crystal; symmetry; system; method; work function [eV]
tetragonal GeSbZr; P4/nmm, #129; (001) face, terminated by Sb over Zr; r2SCAN; 4.9
tetragonal Ba2O4Sc; I4/mmm, #139; (103) face, terminated by a half-occupied layer of ScO over Ba; r2SCAN; 3.5
MnNb3Se6; P6322; (10-11) surface, ending in Se over Nb and Se; r2SCAN; 4.6
monoclinic C3Ti5V; C2/m, #12; (001) face, terminated by a half-occupied layer of C over Ti, Ti2C and V; r2SCAN; 4.2
NiAs-type PtSn; -; (0001) face, terminated by a half-occupied layer of Pt over Sn; r2SCAN; 4.3
tetragonal Au3BaGe; P4/nmm, #129; (100) face, terminated by BaAuGe over 2 Au; r2SCAN; 3.0
ScTiCu4In2; P4/mmm; (101) surface, ending in ScTi over Cu; r2SCAN; 3.0
Heusler FeRu2Si; -; (100) face, terminated by 2 Ru over FeSi; r2SCAN; 4.2
filled skutterudite Fe4LaSb12; -; (110) face, terminated by a half-occupied layer of Sb over Fe2Sb2; r2SCAN; 4.6
Cr3CAs; Cmcm; (100) surface, ending in Cr3CAs over Cr3CAs; r2SCAN; 4.3
Nb3VS6; P6322; (0001) surface, ending in V over 3 S; r2SCAN; 2.9
monoclinic La2MgPt2Zn3; Cm, #8; (001) face, terminated by Mg over LaPt; r2SCAN; 3.1
Bi4Sb3Te; Pm; (001) surface, ending in Bi over 2 Sb; r2SCAN+rVV10; 4.2
rhombohedral Mn4O8Zn; R-3m, #166; (0001) face, terminated by Zn over 4 O; r2SCAN; 4.6
Yb3Cu4Ge4; Immm; (121) surface, ending in Cu over Ge; r2SCAN; 3.9
hexagonal MgYZn; P-62m, #189; (10-10) face, terminated by Mg over MgYZn; r2SCAN; 3.5
Ho2Au2Sn; P42/mnm; (001) surface, ending in half a plane of Au over Sn; r2SCAN; 4.4
orthorhombic RuSi; Immm, #71; (011) face, terminated by Si over Ru; r2SCAN; 5.1
rhombohedral Co4GaMn2Si; R-3m, #166; (10-11) face, terminated by Mn over Co and Si; r2SCAN; 3.9
rock-salt TeY; Fm-3m, #225; (110) face, terminated by TeY over TeY; r2SCAN+rVV10; 3.1
FeCoSn2; P2/m; (001) surface, ending in Sn over FeCo; r2SCAN; 4.4
monoclinic Ca2MgO6Ru; P2_1/c, #14; (010) face, terminated by O over O; r2SCAN; 5.5
cubic EuSn3; Pm-3m, #221; (100) face, terminated by 2 Sn over EuSn; r2SCAN; 4.5
Hf2MnCo; P4/mmm; (001) surface, ending in Hf over Co; r2SCAN; 3.9
tetragonal CrFe2Rh; I4/mmm, #139; (001) face, terminated by CrRh over 2 Fe; r2SCAN; 4.2
orthorhombic La6P4Si; Cmcm, #63; (001) face, terminated by a half-occupied layer of LaSi over La; r2SCAN+rVV10; 3.0
orthorhombic Al3HfNiRh2Zr2; Amm2, #38; (011) face, terminated by Al over ZrNiAl, Al, Rh and Zr; r2SCAN; 4.1
Cu4Ti7S16; R3m; (0001) surface, ending in Cu over Cu, 4 S, 3 Ti, 4 S and Ti; r2SCAN; 4.3
monoclinic Ce4S22Tm11; C2/m, #12; (001) face, terminated by S over S; r2SCAN; 4.3
filled skutterudite BaRu4Sb12; -; (211) face, terminated by Sb over BaRu2; r2SCAN; 3.8
LaAg8Al4; I4/mmm; (101) surface, ending in half a plane of Ag over Ag and Ag2Al2; r2SCAN; 4.3
tetragonal LaSe2; P4/nmm, #129; (001) face, terminated by Se over La; r2SCAN+rVV10; 5.1